With r2SCAN+D3(BJ), we obtain for a 2D form of Mo1 S1 Se1 (space group Pnma, no. 62) (layer count 4) a CBM depth below vacuum of 4.18 eV.
Calculations on ordered Sc0.5In0.5N(010) (space group C2/m, no. 12) (thickness t = 8.2 Å) with GGA-PBEsol (remark: doubtful: it includes the strain energy of another functional's geometry) yield a surface energy per unit area of 2.35 J/m^2.
Calculations on a 2D form of ordered Bi2Te1.5S1.5 with PBE0@PBE yield a calculated band gap Eg of 1.55 eV.
Calculations on Ag1 Cu1 S1(010) (space group Cmcm, no. 63) (thickness t = 13.4 Å) with GGA-PBEsol yield a CBM depth below vacuum of 4.60 eV.
With GGA-PBEsol, we obtain for a neutral Co vacancy in Fe2Co (space group R32) (24-atom cell) (remark: doubtful) a D(E) averaged from about 0.4 eV below to about 0.4 eV above EF of 1.451 states/eV per atom, a spin polarisation near the Fermi level of 4.83 %, a total magnetization of the cell of 4.658 Bohr magnetons and a maximum spin magnetic moment on a single atom of 1.349 Bohr magnetons.
With GGA-PBE, we obtain for Co1 Pd1(100) (space group C2/m, no. 12) (thickness t = 17.4 Å) a surface energy per unit area of 1.54 J/m^2.
Calculations on Al2 Ga1 Ni2 (space group P3m1, no. 156) with LDA yield a lowest q = 0 optical phonon frequency ν_opt (minus sign if imaginary) of 159.0 cm⁻¹.
Calculations on rutile-type ZrO2 (space group P4_2/mnm, no. 136) (ε_biaxial = +1%, strain plane (001)) with GGA-PBEsol yield a calculated largest energy gap near the Fermi level of 3.530 eV and a calculated HOMO-LUMO energy gap ΔEHL of 3.530 eV. Measurements on unstrained ZrO2 (phase not stated) find a band gap of 5.8 eV (indirect).
Calculations on ordered Ge0.5Si2.5P2N2 (space group Pm, no. 6) with RPBE yield a D(E) averaged from about 0.4 eV below to about 0.4 eV above EF of 0.076 states/eV per atom.
With GGA-PBEsol, we obtain for a thin (100)-oriented layer of O2 V1 (≈11 Å thick, O → S substitution at the outermost O sites) a magnetic moment per atom of 0.32 μ_B/atom.
With GGA-PBEsol, we obtain for a neutral carbon vacancy in C1 Hf2 N2 Zr1 (space group I4/mmm, no. 139) (30-site supercell, all Δμ = 0 relative to the elemental phases) (remark: doubtful: it includes the strain energy of another functional's geometry) an E_f of 1.71 eV.
Calculations on ordered InP0.5Sb0.5(11-20) (space group P3m1, no. 156) (thickness t = 8.7 Å) with GGA-PBE (remark: doubtful: it includes the strain energy of another functional's geometry) yield a surface energy per unit area of 0.31 J/m^2.
With LDA, we obtain for F substituting for O (site 3 of 3) in Mg4ZnO5 (space group R-3m) (1 in 20) (remark: doubtful) a total magnetization of the cell of 0.000 Bohr magnetons and a maximum spin magnetic moment on a single atom of 0.000 Bohr magnetons.
Calculations on Cd3Hg2STe4 (space group Cm) with GGA-PBEsol yield an enthalpy of formation of -0.29 eV/atom.
Calculations on a neutral aluminum-on-indium antisite defect in ordered In0.5Al0.5N (space group P3m1, no. 156) (36-site supercell, all Δμ = 0 relative to the elemental phases) with PBE+D4 (remark: doubtful: it includes the strain energy of another functional's geometry) yield an E_f of -3.47 eV.
With SevenNet-l3i5 (machine-learned potential), we obtain for a neutral zirconium-on-hafnium antisite defect (site 2 of 2) in ordered Hf0.75Zr0.25O2 (space group I-42m, no. 121) (24-site supercell, all Δμ = 0 relative to the elemental phases) an E_f of 0.61 eV.
Calculations on phosphorus at the sulfur position in a sheet of S2 Ti1 (1/24 substitution) with GGA-PBE yield a calculated HOMO-LUMO energy gap ΔEHL of 0.000 eV.
Calculations on N2 Sc1 Y1 (space group C2/m, no. 12) with r²SCAN yield a calculated band gap Eg of 0.48 eV.
With LDA, we obtain for In4AlP3Sb2 (space group R3m) (remark: doubtful: it includes the strain energy of another functional's geometry) an enthalpy of formation of -0.17 eV/atom.
With GGA-PBEsol, we obtain for a neutral Ni vacancy in Y2Ru3Ni (space group R-3m) (24-atom cell) a D(E) averaged from about 0.4 eV below to about 0.4 eV above EF of 0.868 states/eV per atom.
With GGA-PBEsol, we obtain for scandium at the titanium position (site 1 of 2) in Hf1 O8 Ti2 W1 (space group Pm, no. 6) (1/8 substitution) a unit cell dimension a of 6.320 Å, a unit-cell parameter b of 3.951 Å, a c lattice constant of 8.569 Å, an average nearest-neighbor distance at the 5-coordinate dopant site of 2.071 Å and a relative change in volume per atom of 3.081 %.
With MACE-MPA-0 (machine-learned potential), we obtain for Cr1 Pt1 Sb2 (space group P-3m1, no. 164) a lowest q = 0 optical phonon frequency ν_opt (minus sign if imaginary) of 94.69 cm⁻¹.
Calculations on a neutral molybdenum vacancy (next to 8 Al and 2 Ni) in Al8 Cu1 Mo2 Ni1 (space group P4/mmm, no. 123) (24-atom host supercell) with r²SCAN yield a D(E) averaged from about 0.4 eV below to about 0.4 eV above EF of 0.355 states/eV per atom.
Calculations on a neutral hydrogen interstitial defect in ordered Si0.5Ge0.5 (space group P3m1, no. 156) (supercell of 32 atoms, under germanium-rich conditions) with GGA-PBEsol yield an E_f of 1.49 eV.